{"formula": "ScF3(100) (5-fold-coordinated site)", "case": "top Sc atom (originally bonded to 5 F) carrying 3 CH3 (the surface has 3 F fewer), 1.62 nm^2 surface supercell", "xc": "r²SCAN+rVV10", "Bader partial charge on the scandium atom [e]": 2.08, "overall QTAIM (Bader) charge of the ligands [e]": -1.72, "displacement of the Sc atom away from the surface [angstrom]": 0.96, "smallest bond length linking the scandium atom to the surface [angstrom]": 2.04, "number of remaining Sc–surface bonds": 3}